Q: What does r²SCAN give for CrPb2O5 (C2/m, no. 12)?
A: The ε(0) is 25.1.

Q: What does PBEsol give for SnGeSi2O8 (C2/m, no. 12)?
A: The ε(0) is 13.2.